HSE06 run on Ga dangling bond back-bonded to three N atoms near the interface of SiO2 on the polar faces of GaN, 0.7 Å into the GaN from interface 1, the Ga face, (0001), of GaN against SiO2, total charge 0, reaction: Ga• + HCl → Ga-Cl + H (remark: one path at one site in one model; an end point may not be fully relaxed; not checked against measurements) finished: reaction energy from separated reactants to separated products = 0.92 eV
DD-PBE0 on HSE06 geometries run on monoclinic hafnium oxide, titanium-zirconium pair (Ti_Hf–Zr_Hf), charge +1, spin 1/2, about C1 symmetry, nucleus: O with 3 Hf at 2.03 to 2.19 Å, 2.76 Å from the atom with the most spin (remark: the sign means little, as η is near 1) finished: quadrupole coupling eQVzz/h of ¹⁷O = -1.34 MHz
TASK run on a Si vacancy near the interface of SiO2 on Si0.75Ge0.25(110) strained to Si, 6.7 Å into the Si0.75Ge0.25 from interface 1, at a site bonded to 2 Ge + 2 Si (remark: one site in one model; the same calculation in HSE06 missed its lab check) finished: effective correlation energy U (charge 0) = 0.90 eV, effective correlation energy U (charge -1) = 0.37 eV, effective correlation energy U (charge -2) = 0.47 eV
RPBE//rev-vdW-DF2 run on RhCp(CO)2 adsorbed on Rh(211) precovered with 7.3 CO per nm², 1.78 nm² cell (remark: the same calculation in rev-vdW-DF2 missed its lab check on clean surfaces) finished: adsorption energy (negative if bound) = -0.18 eV
one-shot HSE06 on r²SCAN+rVV10 orbitals and geometries run on free-standing (101) slab of polar orthorhombic (Pca21) Hf0.5Zr0.5O2 with 8 cation layers, alternating hafnium and zirconium planes, polar direction c, 1 by 2 cell of area 74 Å² in which the positive face gains 1 F⁻ and the negative face has 1 O replaced by F (remark: not checked against measurements; the bare film is only metastable) finished: change in ionisation energy from the bare film (from the bulk band edge, mean of both faces) = 0.72 eV
r²SCAN+rVV10 on rev-vdW-DF2 geometries run on bare (001) surface of the monoclinic polymorph of ZrO2, ordered monolayer of the amine C4H11N (R-NH2 → RNH2*, R = butyl) (remark: this kind of calculation missed its lab check; at one density or more, includes a rearrangement of the surface) finished: packing density with the lowest energy per molecule (out of 2.48 and 3.73) = 2.48 molecules/nm²
LAK on r²SCAN geometries run on amorphous In-Ga oxide (In:Ga = 3:1), O atom (bonded to 4 In; 3.76 Å from the defect) at interstitial H (charge +1; as a hydroxyl; nearest metals Ga at 2.5 Å, In at 2.6 Å, In at 2.9 Å, In at 3.0 Å and In at 3.1 Å) (remark: such values missed their lab check; a learned potential made the glass; the sign means little, as η is near 1) finished: quadrupole coupling C_Q of ¹⁷O = -1.82 MHz
r²SCAN ΔSCF on r²SCAN+rVV10 geometries run on unfunctionalized (0001) face of hexagonal La2O3, O atom (in C5H7O2; bonded to C, and to 2 La of the surface) of reacted acetylacetone (enol) (split into C5H7O2 (on La) and H (on O)), adsorbed at an areal density of 0.83/nm² (remark: not checked against measurements; other products may be lower) finished: initial-state part of the O 1s shift (relative to O bonded to C in gaseous Hacac) = 0.35 eV